First-principles data

Calculations on MgZrSn (space group P4/nmm, no. 129) with DFT-PBEsol yield a lowest zone-center optical phonon frequency (negative if imaginary) of 63.46 cm^-1.